Compound, Space group, Case, Method, Calculated band gap E_g [eV], lab value
Sr6CaLa7 intermetallic, Pm, -, DFT-PBEsol, 0.00, -
alpha-Li2O (111), -, 10.5 Å slab, DFT-PBEsol, 3.01, bulk Li2O (Fm-3m): band gap = 8.0 eV (single crystal)